{"compound": "gas-phase protolytic ligand exchange between MoCl5 and CH3C(O)OH forming Mo(CH3C(O)O)Cl4 and HCl", "method": "ωB97X-D3(BJ)", "length of the reacting Mo–Cl bond in the first reactant [Å]": 2.28, "Mayer bond index for the Mo-Cl bond that reacts in the first reactant": 1.13, "Hirshfeld charge of Mo in the first reactant [e]": 0.65, "R_H–O (reacting bond in reactant 2) [Å]": 0.97, "Mayer bond index for the H-O bond that reacts in the second reactant": 0.95}